InGaZnO₄ in the amorphous phase, O atom (bonded to 2 In and 1 Ga; 2.55 Å from the defect) at interstitial H (charge -1; as H on metal; nearest metals Zn at 1.7 Å, In at 1.8 Å, Ga at 2.9 Å, Zn at 3.0 Å and In at 3.2 Å) / r2SCAN meta-GGA (remark: such values missed their lab check; a learned potential made the glass; usually not the lowest form at this charge; includes a lasting rearrangement of the glass) / C_Q (e²qQ/h) of ¹⁷O: 4.89 MHz / EFG tensor asymmetry: 0.39